Simulation summary

## TaMoCN (R3m), F substituting for C, 1 in 7
PBEsol results
unit cell dimension a: 3.121 Å
unit-cell edge length c: 15.24 Å
average nearest-neighbor distance at the 6-coordinate dopant site: 2.498 Å
change in average atomic volume: 0.633 %

## 6H-germanium carbide
PBE results
unit cell dimension a: 3.262 Å
unit-cell edge length c: 16.00 Å

## Co2NiSi6 (P-3m1)
r2SCAN results
unit cell dimension a: 3.760 Å
unit-cell edge length c: 9.264 Å

## bcc antimony
PBEsol results
unit cell dimension a: 3.736 Å
crystal density: 7.756 g/cm3
average nearest-neighbor distance ⟨dNN⟩: 3.235 Å
mean Sb–neighbor distance (8 nearest neighbors): 3.235 Å
experimental value: Sb (α, R-3m): density = 6.68 g/cm³

## Hf3CN2 (P2/m), hydrogen substituting for nitrogen (site 1 of 3), 1/8 substitution
PBEsol results
unit cell dimension a: 5.544 Å
cell parameter along the b axis: 3.207 Å
unit-cell edge length c: 7.832 Å
average nearest-neighbor distance at the 6-coordinate dopant site: 2.304 Å
change in average atomic volume: -0.158 %

## CuYLaO4 (I4mm)
PBEsol results
unit cell dimension a: 3.891 Å
unit-cell edge length c: 12.06 Å

## CuPt-type In0.5Ga0.5As, silicon substituting for arsenic (next to 1 Ga and 3 In), 1/14 substitution
PBEsol results
unit cell dimension a: 4.143 Å
unit-cell edge length c: 20.54 Å
average nearest-neighbor distance at the 4-coordinate dopant site: 2.496 Å
change in average atomic volume: -0.350 %

## ordered Cd0.5Zn0.5Te0.5Se0.5 (R3m)
PBEsol results
unit cell dimension a: 4.305 Å
unit-cell edge length c: 21.00 Å
crystal density: 5.682 g/cm3
average nearest-neighbor distance ⟨dNN⟩: 2.537 Å
mean Se–neighbor distance (4 nearest neighbors): 2.591 Å
mean Te–neighbor distance (4 nearest neighbors): 2.674 Å

## TaScLiS4 (P2/m), chlorine substituting for sulfur (5-fold site), with 25% chlorine
PBEsol results
unit cell dimension a: 6.099 Å
cell parameter along the b axis: 3.436 Å
unit-cell edge length c: 6.674 Å
average nearest-neighbor distance at the 5-coordinate dopant site: 2.897 Å
change in average atomic volume: 8.568 %

## In3P2As (P3m1)
PBE results
unit cell dimension a: 4.257 Å
unit-cell edge length c: 10.43 Å
crystal density: 4.883 g/cm3
average nearest-neighbor distance ⟨dNN⟩: 2.589 Å
shortest nearest-neighbor distance: 2.574 Å

## Li3Na3Cl4I2 (P2/m)
PBEsol results
unit cell dimension a: 6.931 Å
cell parameter along the b axis: 3.996 Å
unit-cell edge length c: 9.692 Å

## ordered NaMg0.5Zn0.5As (P-4m2), (001) biaxial strain, ε∥ = -2%
PBEsol results
unit cell dimension a: 4.138 Å
unit-cell edge length c: 7.207 Å